Simulation summary

crystal	space group	measured	theory	theoretical Eg [eV]
monoclinic C5H5N3S3	C2/c	-	HSE06+D3	3.1
monoclinic BaCaPtAs2	C2/m	-	r²SCAN	0.3
triclinic Cr4SeS5	P1	-	r2SCAN+rVV10	0.8
Ta2VO7	P21	-	r2SCAN+U+rVV10	0.9
TiO2	P42/nmc	TiO2 (phase not stated): band gap 3.03 eV (0 K)	HSE	4.7
monoclinic Ba2(SO5)(SO3)	Pm	-	HSE	5.1
orthorhombic Li2B3ON3	Pmm2	-	HSE	1.6
GaAsSe	Pnma	-	HSE	1.7